Computed values

| Crystal | Space group | Theory | Remark | Result | experimental value |
|---|---|---|---|---|---|
| HfTi<sub>2</sub>NiIr<sub>2</sub>Al<sub>3</sub> | Amm2, #38 | r2SCAN | - | hafnium 5d density of states at the Fermi energy per eV per hafnium atom 0.18; titanium 3d density of states at the Fermi energy per eV per titanium atom 0.22; nickel 3d density of states at the Fermi energy per eV per nickel atom 0.20; iridium 5d density of states at the Fermi energy per eV per iridium atom 0.069; aluminum 3p density of states at the Fermi energy per eV per aluminum atom 0.12 | - |
| VFePd<sub>4</sub> | P4/mmm, #123 | r2SCAN | - | magnetization M 0.00 μ_B/atom | - |
| Ti<sub>4</sub>AuC<sub>2</sub>Sb | P-6m2, #187 | r2SCAN | - | cell volume per atom 14.4 A^3/atom | - |
| Y3Sb2S | Immm | r²SCAN+rVV10 | - | average QTAIM charge of Y 1.74 e; average QTAIM charge of Sb -1.81 e; average QTAIM charge of S -1.60 e | - |
| RbZrVF<sub>7</sub> | Cmcm, #63 | r²SCAN+U | - | number of 2p electrons per fluorine atom in filled states 5.6; occupied F 2p band center relative to the valence band maximum -6.34 eV | - |
| monoclinic Ti2GaBiS6 | P21/m, #11 | r2SCAN | - | calculated band gap of the insulating spin channel 1.66 eV | - |
| Dy<sub>2</sub>GeBr<sub>2</sub> | P-3m1, #164 | r²SCAN+rVV10 | - | m* of holes parallel to the (001) plane 0.71 mₑ; hole mass parallel to the c-axis 16 mₑ | - |
| TlBe<sub>2</sub>(BO<sub>3</sub>)F<sub>2</sub> | R32, #155 | r2SCAN | - | number of 2p electrons per oxygen atom in filled states 5.0; occupied O 2p band center relative to the valence band maximum -3.29 eV; number of 2p electrons per fluorine atom in filled states 5.6; occupied F 2p band center relative to the valence band maximum -2.69 eV | - |
| YNi2PaO6 | P21/c | r²SCAN+U shifted to the HSE06 gap | - | long-wavelength refractive index 2.08; high-frequency relative permittivity 4.32; real part of the complex refractive index at 589 nm 2.13; long-wavelength refractive-index anisotropy 0.073; birefringence at 589 nm 0.076; Abbe number V<sub>d</sub> 28 | - |
| TaW<sub>6</sub>Mo<sub>5</sub> | Immm, #71 | r2SCAN | - | intraband plasma frequency 6.06 eV; r.m.s. Fermi speed 7.40 ×10⁵ m/s; ρλ 10.7 ×10⁻¹⁶ Ω m²; min. plasma freq. 5.77 eV; largest principal plasma frequency 6.31 eV; product of bulk resistivity and mean free path (ρ<sub>0λ</sub>) along the optimal axis 10.2 ×10⁻¹⁶ Ω m² | - |
| V<sub>2</sub>CoIr<sub>2</sub>CuAl<sub>2</sub> | P-4m2, #115 | r2SCAN | - | average interband ε₂ between 800 and 2500 nm 33 | - |
| Cs<sub>3</sub>Ac<sub>3</sub>PaS<sub>8</sub> | R-3m, #166 | r²SCAN+rVV10 | - | E<sub>form</sub> -2.13 eV/atom | - |
| PbCuF<sub>4</sub> | I4/mcm, #140 | r2SCAN | - | minimum Cu–F interatomic distance 1.89 Å; minimum Pb–F interatomic distance 2.54 Å | - |
| Fe<sub>2</sub>CuAl<sub>2</sub> | R-3m, #166 | r2SCAN | - | reflectance (λ = 450 nm) 49 %; reflectance (λ = 550 nm) 56 %; reflectance (λ = 633 nm) 53 %; reflectance (λ = 650 nm) 54 % | - |
| PdCu5Zn4 | C2/m | r2SCAN | metallic, and in good metals electrons carry most of the heat | K/G 3.29; v<sub>l</sub> 4.71 km s⁻¹; shear wave velocity 2.19 km s⁻¹; v<sub>m</sub> 2.47 km s⁻¹; T<sub>Debye</sub> 315 K; glass limit of κ<sub>lat</sub> 0.93 W/m-K | - |
| Sr<sub>2</sub>CaS<sub>3</sub> | P-3m1, #164 | r²SCAN+rVV10 shifted to the HSE06 gap | - | optical absorption edge at 1 μm⁻¹ (direct transitions only) 4.04 eV; calculated E<sub>onset</sub> − E<sub>g</sub> 0.65 eV; optical absorption edge at 10 μm⁻¹ (direct transitions only) 4.16 eV; direct optical absorption coefficient α at λ = 589 nm 0.00 per μm; maximum theoretical PV efficiency for a 0.5-micrometer-thick absorber (direct absorption only) 0.0 % | - |
| Ba2NiN2 | I4/mmm | r2SCAN | - | bulk elastic modulus 65 GPa | - |
| Cu<sub>2</sub>MgMnS<sub>4</sub> | I-42m, #121 | r2SCAN | - | average QTAIM charge of Cu 0.64 e; average QTAIM charge of Mg 1.67 e; average QTAIM charge of Mn 1.24 e; average QTAIM charge of S -1.05 e | - |
| Ru<sub>2</sub>RhPt | P4mm, #99 | r2SCAN | - | ruthenium 4d density of states at the Fermi energy per eV per ruthenium atom 1.07; rhodium 4d density of states at the Fermi energy per eV per rhodium atom 1.17; platinum 5d density of states at the Fermi energy per eV per platinum atom 0.65 | - |
| MgTi2Ni3 | P4/mmm | r2SCAN | - | magnetization M 0.00 μ_B/atom | - |
| La<sub>6</sub>Au<sub>2</sub>N | P2<sub>1</sub>/c, #14 | r2SCAN | - | intraband plasma frequency 1.74 eV; r.m.s. Fermi speed 2.04 ×10⁵ m/s; ρλ 35.4 ×10⁻¹⁶ Ω m²; min. plasma freq. 1.58 eV; largest principal plasma frequency 1.82 eV; product of bulk resistivity and mean free path (ρ<sub>0λ</sub>) along the optimal axis 32.3 ×10⁻¹⁶ Ω m² | - |
| Sc<sub>3</sub>GaTe<sub>2</sub> | C2/m, #12 | r2SCAN | - | number of 5s electrons per tellurium atom in filled states 1.7; E<sub>F</sub>-referenced center of mass of the occupied Te 5s partial DOS -12.11 eV; number of 5p electrons per tellurium atom in filled states 4.7; E<sub>F</sub>-referenced center of mass of the occupied Te 5p partial DOS -3.73 eV | - |
| KAu<sub>4</sub>In<sub>2</sub> | I4/mcm, #140 | r2SCAN | metallic, and in good metals electrons carry most of the heat | K/G 3.19; v<sub>l</sub> 3.05 km s⁻¹; shear wave velocity 1.43 km s⁻¹; v<sub>m</sub> 1.61 km s⁻¹; T<sub>Debye</sub> 169 K; glass limit of κ<sub>lat</sub> 0.41 W/m-K | - |
| Mg<sub>6</sub>RhIn | R-3m, #166 | r2SCAN | - | cell volume per atom 19.4 A^3/atom | - |
| WC-type ruthenium monoboride | - | r2SCAN | - | D(E<sub>F</sub>) 0.25 per eV per atom | - |
| LuAgTe<sub>2</sub> | P-42<sub>1</sub>m, #113 | r²SCAN+rVV10 | - | Ag-site V<sub>zz</sub> 4.51 ×10²¹ V/m²; Ag-site field-gradient asymmetry parameter 0.00; Lu-site V<sub>zz</sub> 1.24 ×10²¹ V/m²; Lu-site field-gradient asymmetry parameter 0.41; modulus of the lutetium nuclear quadrupole coupling e²Qq/h 105 MHz; highest pure quadrupole resonance frequency of lutetium 22.1 MHz | - |
| CaNi<sub>9</sub>Zn<sub>2</sub> | P4/mbm, #127 | r2SCAN | - | ρλ along the worst axis 22.8 ×10⁻¹⁶ Ω m²; transport spin polarisation 59 % | - |
| Mn<sub>4</sub>ZnGa<sub>3</sub> | Pmmm, #47 | r2SCAN | - | intraband plasma frequency 3.97 eV; r.m.s. Fermi speed 4.05 ×10⁵ m/s; ρλ 14.0 ×10⁻¹⁶ Ω m²; min. plasma freq. 3.57 eV; largest principal plasma frequency 4.64 eV; product of bulk resistivity and mean free path (ρ<sub>0λ</sub>) along the optimal axis 12.0 ×10⁻¹⁶ Ω m² | - |
| chromium(VI) oxide (CrO<sub>3</sub>) | Pmc2<sub>1</sub>, #26 | r²SCAN+rVV10 shifted to the HSE06 gap | - | refractive index n along [100] at λ = 589 nm 2.33; index of refraction for b-polarized light (589 nm) 2.52; index of refraction for c-polarized light (589 nm) 2.23 | CrO3 (Ama2): refractive index = 1.634 (film, at 193 nm) |
| Zr<sub>4</sub>MnIr<sub>3</sub> | I4/mmm, #139 | r2SCAN | - | zirconium 4d density of states at the Fermi energy per eV per zirconium atom 0.78; manganese 3d density of states at the Fermi energy per eV per manganese atom 1.19; iridium 5d density of states at the Fermi energy per eV per iridium atom 0.47 | - |
| Ni5Pd | Pmmn | HSE06 | - | calculated band-gap energy 0.00 eV | - |
| VCr<sub>2</sub>Rh<sub>5</sub> | I4/mmm, #139 | r2SCAN | - | magnetization 0.35 T; P(E<sub>F</sub>) -6 % | - |